First-principles data

CH3NCCH2 adsorbed on the Al/Sc-terminated Al3Sc(111) surface / detailed balance with unit sticking on r2SCAN+rVV10//rev-vdW-DF2 (remark: the same calculation in rev-vdW-DF2 missed its lab check on binding energies) / log10 of the desorption rate constant in s⁻¹ (200 °C) -9.6 / log10 of the desorption rate constant in s⁻¹ (300 °C) -4.7 / log10 of the desorption rate constant in s⁻¹ (400 °C) -1.3
CH3C(CH3)NH adsorbed on W(110) / detailed balance with unit sticking on RPBE//rev-vdW-DF2 (remark: the same calculation in rev-vdW-DF2 missed its lab check on binding energies) / log10 of the desorption rate constant in s⁻¹ (200 °C) 8.0 / log10 of the desorption rate constant in s⁻¹ (300 °C) 9.8 / log10 of the desorption rate constant in s⁻¹ (400 °C) 11.1
SiH3OC(CH3)(CHC(CH3)(O)) adsorbed on Rh(111) / detailed balance with unit sticking on rev-vdW-DF2 (remark: this method missed its lab check on binding energies; a lower, chelated state may have been missed; some starts fell apart, so it may be short-lived) / log10 of the desorption rate constant in s⁻¹ (200 °C) -0.8 / log10 of the desorption rate constant in s⁻¹ (300 °C) 2.6 / log10 of the desorption rate constant in s⁻¹ (400 °C) 4.9
Ru(EtCp)2 adsorbed on Ru(10-11) / detailed balance with unit sticking on optB88-vdW//rev-vdW-DF2 (remark: the same calculation in rev-vdW-DF2 missed its lab check on binding energies) / log10 of the desorption rate constant in s⁻¹ (200 °C) 0.2 / log10 of the desorption rate constant in s⁻¹ (300 °C) 3.3 / log10 of the desorption rate constant in s⁻¹ (400 °C) 5.4
Al(N(CH3)2)2(CH3) adsorbed on Al-terminated Al3Ti(110) / detailed balance with unit sticking on RPBE//rev-vdW-DF2 (remark: the same calculation in rev-vdW-DF2 missed its lab check on binding energies) / log10 of the desorption rate constant in s⁻¹ (200 °C) 9.7 / log10 of the desorption rate constant in s⁻¹ (300 °C) 11.5 / log10 of the desorption rate constant in s⁻¹ (400 °C) 12.8
CH3CH2CH3 on (110)-oriented tetragonal MoSi2 with a mixed Mo/Si terminating layer / detailed balance with unit sticking on optB88-vdW//rev-vdW-DF2 (remark: the same calculation in rev-vdW-DF2 missed its lab check on binding energies) / log10 of the desorption rate constant in s⁻¹ (200 °C) 9.9 / log10 of the desorption rate constant in s⁻¹ (300 °C) 10.7 / log10 of the desorption rate constant in s⁻¹ (400 °C) 11.3
MoCl5 on Mo/N-terminated β-Mo2N(001) / detailed balance with unit sticking on rev-vdW-DF2 (remark: this method missed its lab check on binding energies) / log10 of the desorption rate constant in s⁻¹ (200 °C) -51.6 / log10 of the desorption rate constant in s⁻¹ (300 °C) -39.3 / log10 of the desorption rate constant in s⁻¹ (400 °C) -30.7
Ni(tmeda)Cl2 adsorbed on Ni/Si-terminated NiSi(010) (axes b < a < c), tmeda: tetramethylethylenediamine / detailed balance with unit sticking on RPBE//rev-vdW-DF2 (remark: the same calculation in rev-vdW-DF2 missed its lab check on binding energies; may be bound too weakly, as this method favours another spin; some starts fell apart, so it may be short-lived) / log10 of the desorption rate constant in s⁻¹ (200 °C) 6.7 / log10 of the desorption rate constant in s⁻¹ (300 °C) 8.6 / log10 of the desorption rate constant in s⁻¹ (400 °C) 9.9